{"formula": "Ruddlesden–Popper Zr2Ba3O7", "case": "wavelength: 193, thickness: 2000, diameter: 80, bias: 5, gap: HSE06, bands: semilocal", "xc": "HSE06, with r2SCAN's spin-orbit correction", "calculated bandgap of the photodiode absorber [eV]": 4.71}
{"formula": "Co5CaO10", "sg": "C2/c, monoclinic", "xc": "r2SCAN+U", "maximum atomic magnetic moment μ_max [μB]": 1.03, "net magnetization [T]": 0.00, "energy change from FM to the most stable non-FM ordering [meV per magnetic atom]": -19}
{"formula": "barium orthovanadate (Ba3V2O8)", "sg": "R-3m, rhombohedral", "xc": "r2SCAN+U", "shear modulus G [GPa]": 35, "E [GPa]": 92}
{"formula": "BeZn2MgS4", "sg": "I-42m, tetragonal", "xc": "hybrid DFT (HSE06)", "calculated energy band gap [eV]": 4.23}
{"formula": "α-divanadium carbide", "xc": "DFT (r2SCAN)", "shear modulus G [GPa]": 125, "E [GPa]": 323}
{"formula": "Hg3MgAs16", "sg": "P1, triclinic", "case": "temperature: 600, carriers: electrons, doping: 19", "xc": "DFT (r2SCAN)", "longitudinal elastic stiffness given to AMSET [GPa]": 61}
{"formula": "ZnMgTe2(210) surface", "sg": "P-4m2, tetragonal", "xc": "r2SCAN+rVV10", "surface formation energy [J m-2]": 0.56}
{"formula": "GaScO3", "sg": "I-4m2, tetragonal", "case": "temperature: 300", "xc": "hybrid DFT (HSE06)", "lattice thermal conductivity along the most conductive direction at 300 K from the Boltzmann transport equation with HSE06 [W/(m K)]": 29.96, "isotropic average of κl at 300 K in the absence of isotopic disorder (HSE06 Boltzmann transport calculation) [W/(m K)]": 25.34, "relative contribution of four-phonon processes to the scattering of heat-carrying modes at 300 K, from the Boltzmann transport equation with HSE06 [%]": 6.7, "phonon mean free path at 50% cumulative lattice thermal conductivity at 300 K (BTE, HSE06) [nm]": 35.5, "κ_lat (a axis, 300 K, HSE06 BTE) [W/(m K)]": 29.96, "lattice thermal conductivity along the b axis at 300 K from the Boltzmann transport equation with HSE06 [W/(m K)]": 29.96}
{"formula": "niobium tetrafluoride (NbF4)", "sg": "I4/mmm, tetragonal", "xc": "r2SCAN+rVV10", "heat of formation [eV per atom]": -3.27}
{"formula": "W6BaBr3Cl11", "sg": "R3, rhombohedral", "xc": "hybrid DFT (HSE06)", "calculated direct band gap [eV]": 4.37, "bandgap calculated with spin–orbit coupling (SOC) [eV]": 4.11}
{"formula": "GeTeCl2", "sg": "P21/m, monoclinic", "xc": "r2SCAN+rVV10", "reflectance difference between polarizations at 555 nm [points]": 43}
{"formula": "Ge3SiO8", "sg": "Cmmm, orthorhombic", "xc": "hybrid DFT (HSE06)", "calculated energy band gap [eV]": 4.52}
{"formula": "CoRuP", "sg": "P4/nmm", "xc": "DFT (r2SCAN)", "bulk modulus [GPa]": 246}
{"formula": "NiLi4N2", "sg": "Pmm2, orthorhombic", "xc": "DFT (r2SCAN)", "volume per atom [Å3/atom]": 11.4}
{"formula": "ZnCuS2", "sg": "R3m, rhombohedral", "xc": "DFT (r2SCAN)", "volume per atom [Å3/atom]": 18.2}
{"formula": "SnSc3N", "sg": "Pm-3m, cubic", "xc": "DFT (r2SCAN)", "shear modulus G [GPa]": 83, "E [GPa]": 201}
{"formula": "Ta2ZrHfO9", "sg": "Pm, monoclinic", "xc": "hybrid DFT (HSE06)", "volume per atom [Å3/atom]": 14.0}
{"formula": "Ga3Mo2Ta7", "sg": "P42/mmc, tetragonal", "xc": "DFT (r2SCAN)", "volumetric mass density [g/cm³]": 13.83, "formation energy with respect to competing phases [meV atom⁻¹]": 150, "cohesive energy [eV per atom]": 6.44, "N(EF) [per eV per atom]": 1.28}
{"formula": "LaPrTe2", "sg": "R-3m", "xc": "r2SCAN+rVV10", "heat of formation [eV per atom]": -1.78}
{"formula": "Mo2Nb", "sg": "I4/mmm, tetragonal", "xc": "DFT-PBEsol", "resistivity of a square wire of width 8 nm at 300 K [μΩ-cm]": 15.0}
{"formula": "KGeAs", "sg": "P63mc, hexagonal", "case": "wavelength: 630, thickness: 600, diameter: 10, bias: 0.5, gap: HSE06, bands: semilocal", "xc": "a photodiode's simulation (drift-diffusion, with HSE06's gap and AMSET on r2SCAN's bands)", "photodiode cut-off frequency [GHz]": 48.62, "quantum efficiency η at λ = 630 nm [%]": 97, "bandwidth-efficiency product [GHz]": 47.12, "saturation current density J_sat [A/cm²]": 5220.3}
{"formula": "AlAu2FeO4", "sg": "C2/m, monoclinic", "xc": "r2SCAN+U", "bulk modulus [GPa]": 178}
{"formula": "BeCu2Ni2Lu", "sg": "Cmmm, orthorhombic", "xc": "DFT-PBEsol", "bulk modulus [GPa]": 146}
{"formula": "AuTaO3", "sg": "R3c", "xc": "r2SCAN+rVV10", "volume per atom [Å3/atom]": 12.1}
{"formula": "Au3Sc2Sb3", "sg": "Imm2, orthorhombic", "xc": "DFT (r2SCAN)", "magnetization M [μB/atom]": 0.00}
{"formula": "AlInMnS4", "sg": "I-4, tetragonal", "xc": "hybrid DFT (HSE06)", "calculated direct band gap [eV]": 3.28}
{"formula": "Ti3MnMgCaO8", "sg": "R3m, rhombohedral", "case": "double counting: following, bands: pbesol, kelvin: 600", "xc": "PBEsol+DMFT at 600 K, paramagnetic, with an assumed rate for phonons", "remark": "with mostly assumed scattering", "DMFT resistivity at 600 K [μΩ-cm]": 310, "DMFT Seebeck coefficient at 600 K [uV/K]": -62}
{"formula": "NbTa2Ti4Al3O20", "sg": "Cm, monoclinic", "case": "gap: HSE06, wavelength: 193, period: 100, width: 28, height: 150", "xc": "r2SCAN with the gap of HSE06, with independent particles", "thin-film refractive index (n) at λ = 193 nm": 2.18, "film extinction coefficient at 193 nm": 1.18}
{"formula": "Ge4Se3S", "sg": "P-1", "xc": "r2SCAN+D4", "r2SCAN-BTE κl ∥ a at 300 K [W/(m K)]": 4.68, "lattice thermal conductivity along the b axis at 300 K (BTE, r2SCAN) [W/(m K)]": 4.86, "c-axis κ_lat at 300 K from first-principles Boltzmann transport (r²SCAN) [W/(m K)]": 1.97, "four-phonon contribution to the total scattering rate of heat-carrying phonons at 300 K (BTE, r2SCAN) [%]": 11.0, "mean free path above which phonons carry half of the heat at 300 K (Boltzmann transport, r²SCAN) [nm]": 34.0, "Tr(κL)/3 of the isotopically pure material at 300 K (BTE, r2SCAN functional) [W/(m K)]": 4.03}
{"formula": "wurtzite-stannite CdCu2SiSe4", "xc": "DFT (r2SCAN)", "lowest Grüneisen coefficient of Brillouin-zone-centre vibrations with frequencies exceeding 50 cm⁻¹": -0.36, "Gruneisen parameter of the highest-frequency Gamma-point phonon": 1.07, "frequency shift per unit pressure of the highest Gamma-point phonon [cm⁻¹ per GPa]": 6.67, "highest zone-centre vibrational wavenumber excluding the longitudinal-optical (LO) shift [cm-1]": 412, "pressure coefficient of the highest-frequency Raman mode [cm⁻¹ per GPa]": 6.67, "bulk modulus from hydrostatic compression [GPa]": 66}
{"formula": "BaHf2SnS6", "sg": "Pmn21", "xc": "HSEsol", "volume per atom [Å3/atom]": 22.8}
{"formula": "CrGa5Mn4Li5Te15", "sg": "Cm, monoclinic", "xc": "DFT (r2SCAN)", "shear modulus G [GPa]": 8, "E [GPa]": 21}